[RPBE//r2SCAN+rVV10] O-adsorbed Al(111) (θ = 29.0 O/nm², initially adsorbate-free surface), reaction H2O(g) → O(surface) + H2(g), 0.83 nm^2 surface supercell (remark: r2SCAN+rVV10 missed its lab check; a rebuilt layer, which a real surface needn't reach): mean reaction energy (from zero up to this coverage) = -1.93 eV